| crystal | space group | case | method | remark | result |
|---|---|---|---|---|---|
| decomposition of chemisorbed or physisorbed CoH(PF3)4 to surface-bound Co(PF3)4 and H on Al/Co-terminated CoAl(110) | - | - | optB88-vdW//rev-vdW-DF2 | this method puts whole depositions too far uphill | reaction energy (each species adsorbed separately) -1.59 eV |
| arsenic-doped 4H-SiC (P6_3mc) with [As_Si] = 3.8×10²⁰ cm⁻³ (0.781% of that sublattice) | - | ordered array of neutral impurities on quasi-cubic (k) sites, 4 nearest-neighbor C, pure host's r2SCAN lattice, local symmetry 3m, spin-orbit coupling neglected | TASK on r²SCAN geometries | the same calculation in HSE06 missed its lab check; another form is close in energy, and other methods may prefer it | calculated change in the band gap on doping (between the host-like band edges) -0.028 eV |
| oxygen vacancy with incorporated hydrogen near the interface between amorphous HfO2 and the amorphous InGa3Zn2O8 beneath it | - | in the amorphous InGa3Zn2O8, 0.7 Å away from interface 1 | DFT-HSE06 | one site in one model; shallow levels aren't counted; the passivant doesn't stay bonded at the defect; its depth differs with its charge | stable charge across the gap of amorphous InGa3Zn2O8 3 e |
| clean NiSi(010) surface (indexed in Pnma with b as the shortest axis) | - | O atom (bonded to 2 O) of intact adsorbed O3, areal coverage of 0.89 per square nanometer | RPBE ΔSCF on r²SCAN+rVV10 geometries | its lab check passed, but had no case like this; the thin slab distorts; the surface is metastable, as it has a lower form; at best metastable, as a reacted form is lower | core-level O 1s binding energy (from the Fermi level, calibrated to one measured line) 532.59 eV |
| clean (100) surface of copper | - | reaction H2 → H* + H*, 1.01 nm² slab cell, gas phase at 10 Pa | transition-state theory on r²SCAN+rVV10 | this method missed its lab check on barriers | Arrhenius activation energy of the reaction from the adsorbed state (250 °C) 0.21 eV; log10 of the prefactor of the reaction from the adsorbed state in s⁻¹ (250 °C) 12.0; log10 of the rate constant of the reaction from the adsorbed state in s⁻¹ (250 °C) 10.0; log10 of the reverse rate constant in s⁻¹ (250 °C) 4.1; log10 of the reaction probability per collision (250 °C) -3.9 |
| gaseous Rh(allyl)(C2H4)2 | - | - | PBE0-D3(BJ) | - | shortest Rh-C distance (centre to ligand) 2.125 Å; longest Rh-C distance (centre to ligand) 2.169 Å; intrinsic atomic orbital charge on the central Rh 0.53 e; Bader charge on the central Rh 0.39 e |
| amorphous SiBCN with 8 at.% H (Si28B24N54C8H10 model) | - | one CO molecule, at the bottleneck window of one cell, a ring made up of 8 Si, 3 B and 11 N, centered 2 Å from the nearest atom of the guest-free glass, shortest contact r(O···H) = 2.20 Å | r²SCAN+rVV10 | not checked against measurements; the glass is a bond-switching model; for the intact gas, which may also react with the glass; counted from a lower form of the glass | barrier to diffusion (highest point of the easiest path through the glass, relative to the lowest site) 1.66 eV |
| gas-phase reaction between SiH3N(CH3)2 and atomic Cl yielding SiH3N(CH2)(CH3) and HCl by abstraction | - | - | ωB97X-D3(BJ) | - | C-H distance (reacting bond in the first reactant) 1.11 Å; C-H Mayer bond order (reacting bond in the first reactant) 0.96; Hirshfeld charge on the C at the reaction site in the first reactant -0.06 e |
| the aqueous conversion of [Fe(C3H2O4)2(H2O)2]⁻ (octahedral, sextet, ligand bound by 4 carboxyl O) to [Fe(C3H2O4)2(H2O)3]⁻ (octahedral, sextet, ligand bound by 3 carboxyl O) | - | balanced by liquid water; ligand, in any protonation state: malonate | LC-ωPBE-D3(BJ)/SMD//B3LYP-D4 with no outer waters | not checked against measurements | standard Gibbs energy change at 25 °C 41.4 kJ/mol |
| CH2NH2 adsorbed on the Ru (10-11) facet | - | - | rev-vdW-DF2 | - | net Bader charge on the adsorbate -0.15 e; work function change on adsorption (one adsorbate per 0.93 nm²) -1.02 eV; highest harmonic wavenumber of the adsorbate 3414 cm-1 |
| polar orthorhombic (space group No. 29) ZrO2 co-substituted with La (6.25% of cation sites) and Ge (3.12% of cation sites) plus compensating O-site vacancies (1.56% of O sites) | - | fully relaxed Zr29La2GeO63 supercell, one special quasi-random structure | DFT-r2SCAN | - | mean static permittivity (at fixed strain) 29.3; static permittivity along the long axis a (at fixed strain) 24.7; static permittivity along b (at fixed strain) 29.8; static permittivity along the polar axis c (at fixed strain) 33.3 |
| one Ag atom on substrate-free monolayer 1H-MoS2 with one vacant Mo site | - | - | RPBE on r²SCAN+rVV10 geometries | not checked against measurements; leaving the opening costs more | barrier to pass through the sheet from where it lands 0.03 eV |
| low-density amorphous SiO2 network | - | reaction Si-O + HF → Si-F + H-O of one molecule with one Si-O bond, scission of a representative 1.62 Å bond, with 4 O around the attacked silicon and 2 Si subtending 125° at the leaving oxygen | r²SCAN+rVV10 | this method missed its lab check on reaction energies; the glass is a bond-switching model; the attacked bond doesn't fully break | free energy of reaction (each gas at 1 bar, 25 °C) 1.05 eV; free energy of reaction (each gas at 1 bar, 400 °C) 1.65 eV; free energy of reaction (each gas at 1 bar, 900 °C) 2.42 eV |
| 2H-tungsten diselenide | - | Mg_W center, at the chemical-potential limit giving the lowest formation energy, Δμ(Mg) = -2.88 eV, Δμ(W) = -1.7 eV (elemental references) | r²SCAN+rVV10 with HSE06 band edges | the defect may not keep this charge in a larger cell; not checked against measurements | formation energy with Fermi level at valence band top (charge +2) 4.08 eV; formation energy with Fermi level at valence band top (charge +1) 3.77 eV |
| β-silicon nitride | P63/m | P_i center | DFT-HSE06 | a lower state may be missing; a further charge may be stable; this method missed its lab check | highest stable charge 2 e; lowest stable charge -3 e |
| bare rutile SnO2(110) | - | reaction SiMe3(NMe2) → SiMe3* + NMe2* (dissociative adsorption), lateral cell area of 1.29 nm² | RPBE//r²SCAN+rVV10 | r2SCAN+rVV10 missed its lab check on barriers; a spin crossing wasn't calculated; sensitive to the slab's thickness; the path was followed in a higher electronic state | activation barrier (from the adsorbed state) 0.79 eV; transition-state energy (relative to the separated reactants) 1.12 eV; overall barrier (largest rise from any state to a later one) 1.12 eV |
| (100)-oriented β-ZrF4 surface | - | reaction Zr* + 4 F* + CF3COOH(g) → Zr vacancy + ZrF3(CF3COO)(g) + HF(g) at a top Zr atom (originally bonded to 6 F), A = 1.54 nm² per surface cell | HSE06-D3(BJ)//r²SCAN+rVV10 | r2SCAN+rVV10 missed its lab check on which materials etch | overall reaction energy per atom removed 3.38 eV |
| 4H-silicon carbide | - | S_C center, 4H phase, 1×10²⁰ cm⁻³ defects on C h sites, charge state +2, without free-carrier scattering | HSE06 (partly with r²SCAN force constants) + T-matrix and Boltzmann transport | the same calculation in r2SCAN missed its lab check on dopants that give free carriers; the defect's scattering is probably a little low | lattice thermal conductivity at 300 K (perpendicular to c) 316 W/(m K); lattice thermal conductivity at 300 K (along c) 276 W/(m K) |
| hexagonal MgNi6Si6 | P6/mmm | r2SCAN-relaxed structure | HSE06 + Boltzmann transport with a constant mean free path | the same calculation in r2SCAN missed its lab check; so anisotropic that a polycrystal's value can lie far from the mean | apparent carrier density from the size of the mean Hall coefficient at 295 K 2.09 ×10²² cm⁻³; Hall mobility at 295 K per nm of mean free path 2.01 cm²/(V s) |
| clean Si-Co-Si trilayer-terminated CoSi2(111) | - | surface Co atom (bonded to 7 Si, and to O of the adsorbate; 0.5 Å below the adsorbate-free surface's top heavy atom) beside reacted CF3COOH (split into OH (on Co and Si) and C2F3O (on Co and Si)), areal coverage of 0.91 per square nanometer | PBEsol ΔSCF on r²SCAN+rVV10 geometries | its lab check passed, but had no case like this; other products may be lower | core-level Co 2p3/2 binding-energy shift (relative to the substrate's own line) -0.31 eV |
| interstitial oxygen at the (113)[1-10] Σ11 symmetric tilt grain boundary of fluorite NiSi2 | - | area per solute atom of 0.72 nm² | DFT-PBEsol | not checked against measurements | Rice-Wang change in the work of separation per solute atom (negative if embrittling) (solute at its most stable site on either fracture surface) -0.68 eV |
| fluorinated bixbyite Y2O3(111), with 9.3 F per nm² | - | etch step *YF3 + HCl(g) → *YF3-Cl + H (on 1 O) (HCl splitting its H-Cl bond), 1.94 nm² cell | rev-vdW-DF2//r²SCAN+rVV10 | not checked against measurements; the surface has many forms, and lower ones may exist | reaction energy (from the separated reactants to the product) -1.31 eV |
| Si(001)-(2×1) with no spectator adsorbates around the reaction site | - | reaction PH2* → PH* + H* (decomposition of an adsorbed fragment; the group's H moves to a surface Si atom that is two bonds from its site, and its P atom bonds to a surface Si atom that is two bonds from its site) at the two atoms of one dimer (Ge-PH2 and Ge-H), lateral cell area of 2.36 nm² | transition-state theory on rev-vdW-DF2//r²SCAN+rVV10 | r2SCAN+rVV10 missed its lab check on barriers; a bare dimer is flat rather than buckled in some state | log10 of the rate constant of crossing the barrier in s⁻¹ (400 °C) 5.8; log10 of the rate constant of crossing the barrier in s⁻¹ (600 °C) 7.4; log10 of the rate constant of crossing the barrier in s⁻¹ (800 °C) 8.4; log10 of the rate constant of crossing the barrier in s⁻¹ (1000 °C) 9.1 |
| monoclinic zirconia | - | C_O center, charge +1, spin 1/2, on the O site with 3 Zr at a mean 2.09 Å, about C1 symmetry, nucleus: Zr with 6 O at 2.05 to 2.30 Å and 1 C at 2.50 Å, 2.5 Å from the atom with the most spin | DFT-HSE06 | this charge is never the stable one | net f spin on the atom (in its PAW sphere) 0.001 electrons |
| gaseous ReBr3⁻ | - | sextet, anion of: rhenium tribromide | ωB97X-D3(BJ) | - | zero-point energy 0.042 eV |
| the gas-phase dissociative electron attachment e⁻ + MoO2Cl(OEt) → MoO2(OEt) + Cl⁻ | - | - | CCSD(T)//ωB97X-D3(BJ) | not checked against measurements; some of this molecule's thresholds have a large triples correction | thermochemical threshold energy at 0 K 0.76 eV |
| (CH3)3CN adlayer on the Si-terminated Mo5Si3(110) surface | - | lateral cell area: 1.68 nm² | r²SCAN+rVV10//rev-vdW-DF2 | not checked against measurements; at best metastable in rev-vdW-DF2; a forced packing, past saturation; may be far too high, as forms that rebuild the surface were set aside | mean formation energy per adsorbate (6.0 per nm², against CH4(g), NH3(g) and H2(g)) 4.67 eV |
| amorphous In-Ga-Zn-O (In:Ga:Zn = 2:1:2) | - | O vacancy (charge +1; the missing O was bonded to 2 In and 2 Zn; nearest metals Zn at 1.8 Å, Zn at 1.9 Å, In at 2.2 Å, In at 2.6 Å and Ga at 3.3 Å) | DFT-HSE06 | not checked against measurements; a learned potential made the glass; it may ionize in a larger cell | energy relative to the mean of the two neighbouring charge states (positive if this form is never stable) 1.33 eV |
| F-terminated amorphous Al2O3 (7.2 F nm⁻²) | - | surface Al atom (bonded to 2 F and 2 O, and to O of the adsorbate; 1.2 Å below the adsorbate-free surface's top heavy atom) beside adsorbed atomic O, areal coverage of 0.90 per square nanometer | r²SCAN ΔSCF on r²SCAN+rVV10 geometries | its lab check passed, but had no case like this; one small patch, and a learned potential made the glass; the surface is metastable, as it has a lower form; its calibration, in a metal, may not carry over; a bond of the surface opens | core-level Al 2p3/2 binding energy (from the vacuum level of the adsorbate-free surface, calibrated to one measured line) 80.56 eV |
| amorphous Ta2O5 with 4.7 OH per nm² | - | reaction O-H* + HfCpCl3 → O-HfCl3* + CpH (HfCpCl3 = trichloro(cyclopentadienyl)hafnium), 1.27 nm² cell | r²SCAN+rVV10 | not checked against measurements; one patch of a glass that a learned potential made; other bonds change too; the slab has a lower form | reaction energy (from the separated reactants to the adsorbed products) -1.19 eV; reaction energy (from the separated reactants to the separated products) -0.63 eV; desorption energy of the gaseous product 0.56 eV |
| interstitial O in amorphous In-Ga-Zn-O with an In:Ga:Zn atomic ratio of 3:1:2 | - | peroxo site, q = 0 geometry: d(O–Zn) = 2.16 Å, d(O–In) = 2.21 and 2.40 Å, d(O′–In) = 2.12 and 2.25 Å | HISS | a learned potential made the glass; not checked against measurements, and a related check on crystals missed; a single hole may be bound too weakly; one site in one model; includes a lasting rearrangement of the glass | transition level below conduction band (0/-1) 0.93 eV; transition level below conduction band (-1/-2) 1.77 eV; transition level above valence band (0/-1) 2.25 eV; transition level above valence band (-1/-2) 1.40 eV |
| surface step Al(CH3)2* + CuI* → Al(CH3)2I* + Cu* on the aluminum-terminated (001) face of θ-CuAl2 | - | - | optB88-vdW//rev-vdW-DF2 | this method puts whole depositions too far uphill; the surface itself rearranges | reaction energy (each species adsorbed separately) -0.12 eV |